Calculated properties

A neutral Al vacancy (10-fold site) in PtCuAl4 (R-3m) (24-atom cell, from the pure elements) was studied in DFT (LDA) (remark: doubtful: it includes the strain energy of another functional's geometry), where its E_f equals 2.50 eV.
Within vdW-DF, a neutral vacancy on the La sublattice in LaMnSi2 (Cmcm) (32-atom cell) is found to have a N(E) within ~0.4 eV of EF of 0.532 states/eV per atom, a spin polarization ratio near the Fermi energy of -19.91 %, a net spin magnetic moment per cell of 14.13 Bohr magnetons and a highest spin magnetic moment among all atomic sites of 1.877 Bohr magnetons.
Within rev-vdW-DF2, HfSnS4 (Imma) is found to have a me* of 0.25 m₀.
In3Al3P5As (P3m1) was studied in DFT-PBEsol, where its lattice parameter a equals 4.022 Å and its cell length c equals 19.90 Å.
ordered LiAgSnSb0.5As1.5 (Fmm2) was studied in PBE+D3, where its E_f equals -0.16 eV/atom.
The (11-20) surface of Hf3N2 (R3m) (8.0 Å film) was studied in DFT-PBE, where its mean NN distance equals 2.135 Å, its film thickness (nucleus to nucleus) equals 6.450 Å and its minimum nearest-neighbour distance equals 2.019 Å.
the ordered Hg0.5Zn0.5S0.5Se0.5(11-20) surface (P3m1) (8.1 Å film) was studied in DFT-HSE06, where its electron affinity χ equals 4.03 eV.
Within MACE-MPA-0 (machine-learned potential), ordered In0.5Al0.25Ga0.25As0.25Sb0.75 (Amm2) is found to have a modulus of rigidity (Hill average) of 21.04 GPa, a Young's modulus (Voigt–Reuss–Hill average) of 54.82 GPa, a frequency of the highest optical mode at Γ in the computed cell of 301.5 1/cm, an enthalpy of mixing ΔH_mix from the Amm2 end members In2Ga2AsSb3 and In2Al2AsSb3 of 6.996 meV atom⁻¹, a Hill-averaged Poisson ratio of 0.302 and a HV (empirical estimate) of 3.178 GPa.
Within DFT-PBEsol, the NbMnP(010) surface (Pnma) (5.4 Å film) is found to have an E_vac − EF of 4.44 eV.
MgIn3 (R-3m) was studied in DFT-PBE, where its atomic volume equals 25.4 A^3/atom.
Within PET-OMat-S (machine-learned potential), Y2Sc2Si3 (P-6m2) (remark: without LO-TO splitting) is found to have a top zone-centre optical mode of 362 1/cm.
Neutral interstitial Cu in BiSb5Se3Te6 (Cm) (45-atom cell, from the pure elements) was studied in r2SCAN+D3(BJ) (remark: doubtful), where its E_f equals 1.21 eV.
Within DFT (LDA), TaNbCN (Cm) is found to have a N(E) within ~0.2 eV of EF of 0.521 states/eV per atom and a Fermi velocity averaged over the Fermi surface of 3.372 10⁵ m/s.
Fe2CoNiB4 (Pm) was studied in SevenNet-l3i5 (machine-learned potential), where its modulus of rigidity (Hill average) equals 85.91 GPa, its Young's modulus (Voigt–Reuss–Hill average) equals 229.3 GPa and its Hill-averaged Poisson ratio equals 0.335.
Within HSE06@PBE, the cubic AlAs(110) surface (6.0 Å film) is found to have an ionization potential (IP) of 5.75 eV. Experimentally, AlAs (F-43m) has an ionisation energy of 6 eV.
The (11-20) surface of Hf4CN3 (R-3m) (4.8 Å film) was studied in DFT-PBEsol, where its surface energy γ equals 3.41 J/m^2.
A two-dimensional structure of ordered Sn0.5Ge0.5BrI (P2/m) (3 layers) was studied in r2SCAN+rVV10, where its cleavage energy equals 0.20 J/m^2.
Within DFT-PBE, a thin film exposing the (001) face of NiGe (about 9 Å thick, with Si for the outermost Ge) (remark: doubtful) is found to have a N(E) within ~0.2 eV of EF of 0.559 states/eV per atom.
Within RPBE, a two-dimensional structure of PbS is found to have an ionization potential (IP) of 3.92 eV.
Within DFT-r2SCAN, a neutral vacancy on the P sublattice in LiNiP2O7 (C2) (33-atom cell) is found to have an average nearest-neighbor outward relaxation at the defect site of -0.145 Å and a maximum host-atom displacement of 1.227 Å.
WReO6 (Cmmm) was studied in DFT-PBE, where its N(E) within ~0.4 eV of EF equals 0.215 states/eV per atom.
Within DFT-r2SCAN, a thin film exposing the (100) face of HfO2 (about 12 Å thick, with Se for the outermost O) is found to have an electron affinity χ of 4.93 eV.
AgInSn (P3m1) was studied in DFT-PBE, where its minimum optical phonon frequency ω_min at the Γ point (imaginary modes negative) equals 41.09 1/cm.
Zn incorporated on the Al sublattice in CoCuAl2 (P4/mmm) (1 in 16) was studied in DFT-PBEsol (remark: doubtful: the cells may be in different spin or electronic states, so their differences needn't come from the stated change), where its lattice parameter a equals 2.850 Å, its cell length c equals 5.934 Å, its average nearest-neighbor distance at the 14-coordinate dopant site equals 2.671 Å and its change in cell volume per atom equals 0.097 %.
A neutral vacancy on the Sb sublattice in a sheet of SbP (under +4.5% of biaxial strain in its plane, 32-atom cell, Sb-rich) was studied in DFT-PBEsol, where its E_f equals 0.88 eV.
orthorhombic MgSiN2 was studied in PBE+D3(BJ) (remark: doubtful: it includes the strain energy of another functional's geometry), where its E_f equals -1.25 eV/atom.
Within DFT-PBEsol, AuCu3Sn4 (P-3m1) is found to have an atomic volume of 19.3 A^3/atom.
Within PBE0+D3(BJ), YSc2InN4 (R3m) is found to have a calculated maximum gap around the Fermi energy of 2.483 eV and a calculated HOMO-LUMO energy gap ΔEHL of 2.483 eV.
the LiPbOI(010) surface (C2/m) (4.1 Å film) was studied in HSE06@PBE, where its electron affinity χ equals 1.94 eV.
A thin film exposing the (11-20) face of AlBN2 (about 7 Å thick (on the ordered crystal's own axes), with Ga for the outermost Al) was studied in DFT-PBE, where its calculated direct band gap equals 2.106 eV.
A two-dimensional structure of Ta3Te5S was studied in DFT-PBE, where its N(E) within ~0.4 eV of EF equals 0.555 states/eV per atom.
ordered Hf0.5Ti0.5SSe (P2/m) was studied in rVV10, where its atomic volume equals 22.8 A^3/atom.